Computed values

1. B20 CoSi(001) / 4 atomic planes of bcc Ta(110) / B20 CoSi(001) junction, bottom-to-top order, 5:12:5 commensurate interface supercell (surface cells per layer), max. strain 3.2%, layer-to-layer twist of close-packed rows 8°, then 8°: DFT-r2SCAN (remark: this method missed its lab check; an idealized interface) work of adhesion (between the lower CoSi and the Ta) 3.92 J/m²
2. hcp Ru(0001) / 3 atomic planes of N-terminated rock-salt TiN(111) / hcp Ru(0001) junction, bottom-to-top order, 9:7:9 commensurate interface supercell (surface cells per layer), max. strain 1.6%, layer-to-layer twist of close-packed rows 19°, then 19°: RPBE (remark: the same calculation in r2SCAN missed its lab check; an idealized interface) adhesion energy Wad between the bottom Ru and the TiN film 2.24 J m-2